First-principles data

formula & system & functional & nearest-neighbor distance from adsorbate Ru to surface Ru [Å] & shortest adsorbate-to-substrate C–Ru bond distance [Å] & adsorbate Ru–C bond length [Å] & longest intra-adsorbate C-C bond length [Å] \\
\hline
Ru(cyclo[CCHCHCHCH]) adsorbed on Ru(0001) precovered with 3.9 O per nm² & periodic surface cell of 1.02 square nanometres & rev-vdW-DF2 & 2.36 & 2.19 & 1.98 & 1.49 \\